Simulation summary

Within PBE+D3, a neutral Se monovacancy (site 3 of 3) in a sheet of Ge2SSe3 (36-atom supercell) is found to have an electronic DOS in a window of about ±0.4 eV centered on the Fermi energy of 0.212 states/eV per atom.
Within PET-OMAD-S+D3(BJ) (machine-learned potential), the (100) face of monoclinic Sr2MgB2S6 (space group C2/m, no. 12) (14.5 Å thick layer) is found to have a surface energy per unit area of 0.76 J/m2.
Ge substituting for Sb (site 5 of 8) in Sb4Se3Te3 (space group Pm) (1 in 16) was studied in PBE+D3(BJ), where its calculated largest spacing between adjacent energy levels near the Fermi level equals 0.358 eV and its calculated ε(lowest unoccupied) − ε(highest occupied) equals 0.000 eV. When undoped Sb2Se1.5Te1.5 (alloy) is measured, the optical gap is 0.09 eV (optical properties).
cubic zirconium copper gold selenide (Zr4CuAuSe8) (space group F-43m, no. 216) was studied in PBE (remark: doubtful: it includes the strain energy of another functional's geometry), where its E_form equals -1.06 eV/atom.
Within optB86b-vdW, an isolated sheet of monoclinic ZrSnS2Se2 (space group P2/m, no. 10) (1 monolayer) (remark: doubtful) is found to have a vacuum work function of 6.29 eV.
rhombohedral Al2PAs (space group R3m, no. 160) was studied in LDA (remark: doubtful: it includes the strain energy of another functional's geometry), where its E_form equals -0.53 eV/atom.
tetragonal copper silver bromide (CuAgBr2) (space group P-4m2, no. 115) was studied in r²SCAN (remark: doubtful: it includes the strain energy of another functional's geometry), where its ΔH_mix relative to AgBr (F-43m) and CuBr (F-43m) equals 4.435 meV/atom.
Within PBEsol, monoclinic hafnium vanadium titanium silicide (HfVTi2Si8) (space group Cm, no. 8) is found to have a mean bond length at the Hf site for 10-fold coordination of 2.711 Å and a mean bond length at the V site for 10-fold coordination of 2.612 Å.